First-principles data

CaPdBi in Pnma / r2SCAN (remark: metallic, and in good metals electrons carry most of the heat) / bulk over shear modulus: 2.48 / longitudinal sound speed: 3.52 km/s / transverse sound speed: 1.81 km/s / mean sound speed: 2.02 km/s / Debye temperature: 208 K / minimum lattice thermal conductivity: 0.47 W/(m K)
hafnium copper germanide (HfCuGe) in Pnma, #62 / r2SCAN (remark: metallic, and in good metals electrons carry most of the heat) / bulk over shear modulus: 1.97 / longitudinal sound speed: 4.81 km/s / transverse sound speed: 2.65 km/s / mean sound speed: 2.95 km/s / Debye temperature: 351 K / minimum lattice thermal conductivity: 0.90 W/(m K)
Mg$_{3}$Si$_{4}$O$_{10}$(O$_{2}$) in Cc, #9 / r2SCAN+rVV10 / bulk over shear modulus: 2.28 / longitudinal sound speed: 6.42 km/s / transverse sound speed: 3.38 km/s / mean sound speed: 3.78 km/s / Debye temperature: 491 K / minimum lattice thermal conductivity: 1.4 W/(m K)
gadolinium iridium boride (GdIr$_{2}$B$_{2}$) in Fddd, #70 / r2SCAN (remark: metallic, and in good metals electrons carry most of the heat) / bulk over shear modulus: 3.99 / longitudinal sound speed: 4.67 km/s / transverse sound speed: 2.02 km/s / mean sound speed: 2.28 km/s / Debye temperature: 278 K / minimum lattice thermal conductivity: 0.81 W/(m K)
LiNbO3 in C2/c / r2SCAN / bulk over shear modulus: 3.73 / longitudinal sound speed: 5.07 km/s / transverse sound speed: 2.25 km/s / mean sound speed: 2.54 km/s / Debye temperature: 330 K / minimum lattice thermal conductivity: 1.0 W/(m K); vs observed: LiNbO3 (R3c): longitudinal speed of sound = 6.6 km/s (single crystal), transverse speed of sound = 3.57 km/s, Debye temperature = 503 K
Li$_{2}$WO$_{4}$-IV in C2/c, #15 / r2SCAN / bulk over shear modulus: 2.54 / longitudinal sound speed: 4.46 km/s / transverse sound speed: 2.27 km/s / mean sound speed: 2.54 km/s / Debye temperature: 348 K / minimum lattice thermal conductivity: 1.1 W/(m K); vs observed: Li2WO4 (R-3): Debye temperature = 205 K (powder, X-ray diffraction)
TiTa$_{2}$Nb$_{6}$ intermetallic in C2/m, #12 / r2SCAN (remark: metallic, and in good metals electrons carry most of the heat) / bulk over shear modulus: 4.42 / longitudinal sound speed: 4.75 km/s / transverse sound speed: 1.98 km/s / mean sound speed: 2.24 km/s / Debye temperature: 255 K / minimum lattice thermal conductivity: 0.71 W/(m K)
AuSbSe in C2/c, #15 / r2SCAN+rVV10 / bulk over shear modulus: 1.70 / longitudinal sound speed: 2.87 km/s / transverse sound speed: 1.65 km/s / mean sound speed: 1.83 km/s / Debye temperature: 188 K / minimum lattice thermal conductivity: 0.41 W/(m K)
HfRhCu$_{2}$ intermetallic in I4/mmm, #139 / r2SCAN (remark: metallic, and in good metals electrons carry most of the heat) / bulk over shear modulus: 2.96 / longitudinal sound speed: 4.68 km/s / transverse sound speed: 2.26 km/s / mean sound speed: 2.54 km/s / Debye temperature: 312 K / minimum lattice thermal conductivity: 0.87 W/(m K)
manganese zirconium oxide (Mn$_{2}$ZrO$_{6}$) in C2/m, #12 / r2SCAN+U / bulk over shear modulus: 2.01 / longitudinal sound speed: 8.06 km/s / transverse sound speed: 4.41 km/s / mean sound speed: 4.92 km/s / Debye temperature: 661 K / minimum lattice thermal conductivity: 1.9 W/(m K)
Mg6FeVO8 in Cmmm / r2SCAN+U / bulk over shear modulus: 1.66 / longitudinal sound speed: 8.64 km/s / transverse sound speed: 5.00 km/s / mean sound speed: 5.55 km/s / Debye temperature: 778 K / minimum lattice thermal conductivity: 2.3 W/(m K)
RbC8 in Fddd / r2SCAN (remark: metallic, and in good metals electrons carry most of the heat) / bulk over shear modulus: 1.43 / longitudinal sound speed: 8.98 km/s / transverse sound speed: 5.40 km/s / mean sound speed: 5.97 km/s / Debye temperature: 750 K / minimum lattice thermal conductivity: 2.0 W/(m K); vs observed: Debye temperature = 361.9 K (calorimetric, low-temperature calorimetry)
IrAsSe in Pca2$_{1}$, #29 / r2SCAN / bulk over shear modulus: 1.51 / longitudinal sound speed: 5.39 km/s / transverse sound speed: 3.19 km/s / mean sound speed: 3.53 km/s / Debye temperature: 403 K / minimum lattice thermal conductivity: 0.96 W/(m K)
Zr$_{3}$Mn$_{8}$Al intermetallic in P3m1, #156 / r2SCAN (remark: metallic, and in good metals electrons carry most of the heat) / bulk over shear modulus: 1.16 / longitudinal sound speed: 5.07 km/s / transverse sound speed: 3.21 km/s / mean sound speed: 3.53 km/s / Debye temperature: 419 K / minimum lattice thermal conductivity: 1.0 W/(m K)
YCuTeS in P2$_{1}$/c, #14 / r2SCAN / bulk over shear modulus: 2.28 / longitudinal sound speed: 4.18 km/s / transverse sound speed: 2.20 km/s / mean sound speed: 2.46 km/s / Debye temperature: 262 K / minimum lattice thermal conductivity: 0.61 W/(m K)
CaMg$_{5}$Bi$_{4}$ intermetallic in P$\bar{3}$m1, #164 / r2SCAN+rVV10 / bulk over shear modulus: 1.96 / longitudinal sound speed: 3.46 km/s / transverse sound speed: 1.90 km/s / mean sound speed: 2.12 km/s / Debye temperature: 207 K / minimum lattice thermal conductivity: 0.43 W/(m K)
MgCoNi intermetallic in Imma, #74 / r2SCAN (remark: metallic, and in good metals electrons carry most of the heat) / bulk over shear modulus: 2.04 / longitudinal sound speed: 5.96 km/s / transverse sound speed: 3.24 km/s / mean sound speed: 3.62 km/s / Debye temperature: 456 K / minimum lattice thermal conductivity: 1.2 W/(m K)
potassium silver arsenide (K$_{3}$Ag$_{3}$As$_{2}$) in R$\bar{3}$m, #166 / r2SCAN+rVV10 / bulk over shear modulus: 2.16 / longitudinal sound speed: 3.21 km/s / transverse sound speed: 1.72 km/s / mean sound speed: 1.92 km/s / Debye temperature: 191 K / minimum lattice thermal conductivity: 0.41 W/(m K)
barium chromium zirconium oxide (Ba$_{3}$Cr$_{2}$ZrO$_{9}$) in C2, #5 / r2SCAN+U / bulk over shear modulus: 1.46 / longitudinal sound speed: 6.71 km/s / transverse sound speed: 4.01 km/s / mean sound speed: 4.44 km/s / Debye temperature: 563 K / minimum lattice thermal conductivity: 1.5 W/(m K)
C$_{4}$H$_{7}$CdIN$_{2}$OS$_{2}$ in P2$_{1}$/c, #14 / r2SCAN+rVV10 / bulk over shear modulus: 2.13 / longitudinal sound speed: 2.94 km/s / transverse sound speed: 1.58 km/s / mean sound speed: 1.76 km/s / Debye temperature: 219 K / minimum lattice thermal conductivity: 0.59 W/(m K)
LaBS$_{3}$ in Pna2$_{1}$, #33 / r2SCAN / bulk over shear modulus: 2.29 / longitudinal sound speed: 4.78 km/s / transverse sound speed: 2.51 km/s / mean sound speed: 2.81 km/s / Debye temperature: 301 K / minimum lattice thermal conductivity: 0.71 W/(m K)
Cr4Ni15Ga in P4/mmm / r2SCAN (remark: metallic, and in good metals electrons carry most of the heat) / bulk over shear modulus: 2.07 / longitudinal sound speed: 6.06 km/s / transverse sound speed: 3.29 km/s / mean sound speed: 3.67 km/s / Debye temperature: 491 K / minimum lattice thermal conductivity: 1.4 W/(m K)
C6H6N4O8 in P-1 / r2SCAN+rVV10 / bulk over shear modulus: 1.72 / longitudinal sound speed: 3.94 km/s / transverse sound speed: 2.26 km/s / mean sound speed: 2.51 km/s / Debye temperature: 365 K / minimum lattice thermal conductivity: 1.1 W/(m K)
AsN in Cm, #8 / r2SCAN+rVV10 / bulk over shear modulus: 1.56 / longitudinal sound speed: 3.04 km/s / transverse sound speed: 1.79 km/s / mean sound speed: 1.98 km/s / Debye temperature: 206 K / minimum lattice thermal conductivity: 0.45 W/(m K)